DFT results

Q: What does HSE06 give for Sn_{Ge} in CuGePS (R3m, #160) (1 in 13)?
A: The N(E) within ~0.4 eV of E_F is 0.013 states/eV per atom.

Q: What does PBEsol give for the Y-Sc-Ga compound Y2ScGa9 (P4/mmm, #123)?
A: The N(E) within ~0.4 eV of E_F is 0.377 states/eV per atom.

Q: What does TM give for Pb_{Ag} (site 3 of 4) in Ag-Al compound Ag7Al (Pmmm, #47) (1 in 28)?
A: The N(E) within ~0.4 eV of E_F is 0.287 states/eV per atom.

Task: estimate the HSEsol result for neutral V_{Hf} (site 2 of 2) in hafnium zinc indium nitride Hf4ZnInN2 (P-6m2, #187) (32-atom cell).
Answer: N(E) within ~0.4 eV of E_F 0.308 states/eV per atom

Task: estimate the AM05 result for the Fe-Ni compound FeNi4 (I4/m, #87).
Answer: N(E) within ~0.4 eV of E_F 1.185 states/eV per atom, degree of spin polarisation around E_F -58.49 % and highest spin moment of any atom 2.724 μ_B

Task: estimate the LDA result for fluorite-type AuIn2.
Answer: N(E) within ~0.4 eV of E_F 0.328 states/eV per atom

Q: What does LDA give for In substituting for Ag in PtAgCu8Al2 (P1) (1 in 4)?
A: The N(E) within ~0.4 eV of E_F is 0.294 states/eV per atom.

Task: estimate the HSE06 result for the yttrium iridium platinum silicide Y2Ir3PtSi4 (C222, #21).
Answer: N(E) within ~0.4 eV of E_F 0.319 states/eV per atom